First-principles data

[r2SCAN meta-GGA] rhombohedral Pt₅SbTe₄ (R3m, rhombohedral): density = 11.46 g/cm3, crystal binding energy relative to isolated atoms = 4.36 eV per atom, D(E_F) = 0.403 per eV per atom